HSE06 predicts that a neutral Fe-on-Co antisite in TaFeCo4 [F-43m] (24-atom cell) has a mean density of states in a window of roughly ±0.4 eV centred on EF of 0.388 states/eV per atom, a near-EF spin polarization of -14.30 %, a net spin magnetisation per cell of 37.85 Bohr magnetons and a maximum local spin moment of 3.259 Bohr magnetons.
mBEEF gives substitutional silver on the magnesium site (site 2 of 5) in magnesium antimonide (Mg15Sb) [P-6m2] (substituted fraction x = 1/45) a mean density of states in a window of roughly ±0.4 eV centred on EF of 0.360 states/eV per atom.
r2SCAN gives a neutral carbon interstitial in barium gold silicide (Ba2Au3Si) [Pmm2] (supercell size: 24 atoms) a mean density of states in a window of roughly ±0.4 eV centred on EF of 0.449 states/eV per atom.
r2SCAN gives substitutional cadmium on the tantalum site in intermetallic TaPd2 [Immm] (substituted fraction x = 1/9) a mean density of states in a window of roughly ±0.4 eV centred on EF of 0.549 states/eV per atom.
PBEsol predicts that VB (vanadium monoboride) [P2_1/m] has a mean density of states in a window of roughly ±0.4 eV centred on EF of 0.331 states/eV per atom.
r²SCAN+SOC predicts that a neutral As interstitial in La2Pd4GeAs3 [P-4m2] (30-atom cell) has a mean density of states in a window of roughly ±0.4 eV centred on EF of 0.389 states/eV per atom.
optB88-vdW predicts that Ti substituting for Zr in HfZr2NbN4 [P4/mmm] (1 in 8) has a mean density of states in a window of roughly ±0.4 eV centred on EF of 0.341 states/eV per atom.
PBEsol predicts that a neutral Sc vacancy (next to 3 P and 3 S) in Sc8P3S4 [C2/m] (30-atom cell) has a mean density of states in a window of roughly ±0.4 eV centred on EF of 0.380 states/eV per atom.
HSE03 gives hafnium cobalt germanide (HfCo4Ge6) [I-42m] a mean density of states in a window of roughly ±0.4 eV centred on EF of 0.401 states/eV per atom.
rMS-RPBEl gives substitutional zirconium on the scandium site in calcium scandium boride (CaScB4) [P6/mmm] (substituted fraction x = 1/4) a mean density of states in a window of roughly ±0.4 eV centred on EF of 0.230 states/eV per atom.
LDA predicts that Ti10B5CSi4 [Pm] has a mean density of states in a window of roughly ±0.4 eV centred on EF of 0.492 states/eV per atom.
r²SCAN+SOC gives a neutral Ta vacancy (site 2 of 4) in Ta4WC2N3 [P3m1] (40-atom cell) a mean density of states in a window of roughly ±0.4 eV centred on EF of 0.225 states/eV per atom.
r2SCAN gives a neutral Ag vacancy (site 5 of 5) in Ag12Zn3Ga [P4/mmm] (32-atom cell) a mean density of states in a window of roughly ±0.4 eV centred on EF of 0.272 states/eV per atom.
MS-PBEl gives a neutral copper vacancy (11-fold site) in intermetallic Ni2Cu7 [P-62m] (supercell size: 27 atoms) a mean density of states in a window of roughly ±0.4 eV centred on EF of 0.690 states/eV per atom.
HISS gives substitutional selenium on the sulfur site in lanthanum bismuth sulfide (La2BiS) [R-3m] (25% Se doping) a mean density of states in a window of roughly ±0.4 eV centred on EF of 0.361 states/eV per atom.
PBEsol gives a neutral boron vacancy (site 3 of 8) in iron cobalt boride (Fe5Co3B8) [Pm] (supercell size: 32 atoms) a mean density of states in a window of roughly ±0.4 eV centred on EF of 0.691 states/eV per atom, a near-EF spin polarization of -55.19 %, a net spin magnetisation per cell of 13.62 Bohr magnetons and a maximum local spin moment of 1.662 Bohr magnetons.